First-principles data

When Cs2CuPS4 (space group Fddd) is calculated with r2SCAN+rVV10, the energy offset between the first and second valence bands is 0.00 eV.
When LiGaSiO4 (space group R3) is calculated with r2SCAN meta-GGA, the energy offset between the first and second valence bands is 0.01 eV.
When S1 Se1 Sn1 Tl2 (space group P2_1/m) is calculated with r2SCAN+rVV10, the energy offset between the first and second valence bands is 0.66 eV.
We ran r2SCAN+rVV10 on C3H16As2N2O8 (space group C2/c) and found that its energy offset between the first and second valence bands is 0.00 eV.
We ran r2SCAN meta-GGA on potassium germyl (space group P2_1/m) and found that its energy offset between the first and second valence bands is 0.76 eV.
We ran r2SCAN+rVV10 on C14H18ClN3O4 (space group P-1) and found that its energy offset between the first and second valence bands is 0.14 eV.
When Ac1 F1 O4 S1 (space group C2/m) is calculated with r2SCAN meta-GGA, the energy offset between the first and second valence bands is 0.14 eV.
When Cs1 F6 O6 Sc3 Se2 (space group P-3m1) is calculated with r2SCAN meta-GGA, the energy offset between the first and second valence bands is 0.00 eV.
When C1 N2 O2 Pr2 (space group P-3m1) is calculated with r2SCAN meta-GGA, the energy offset between the first and second valence bands is 0.00 eV.
We ran r2SCAN+rVV10 on Bi5 Cu1 S8 (space group F-43m) and found that its energy offset between the first and second valence bands is 0.15 eV.
We ran r2SCAN+rVV10 on Ag1 Br5 Cs1 Y1 (space group C2/c) and found that its energy offset between the first and second valence bands is 0.15 eV.
When As1 Ca1 O6 Ta1 (space group P-31c) is calculated with r2SCAN meta-GGA, the energy offset between the first and second valence bands is 0.00 eV.